Q: What does DFT-PBEsol give for ZrTaGe2Si2 [C2]?
A: The average Zr-site bond length (14 nearest neighbors) is 2.947 Å.

Q: What does DFT-PBEsol give for Mo$_{2}$NbZr [#10]?
A: The average Zr-site bond length (14 nearest neighbors) is 3.004 Å.